First-principles data

Experimentally, PbS (Fm-3m) has a formation enthalpy of -100.4 kJ/mol (298 K). Within optB88-vdW, galena (lead monosulfide) is found to have a heat of formation of -0.80 eV/atom.